{"compound": "Sc2MgGa", "space_group": "Fm-3m", "method": "r2SCAN", "N(E) within ~0.4 eV of EF [states/eV per atom]": 0.646}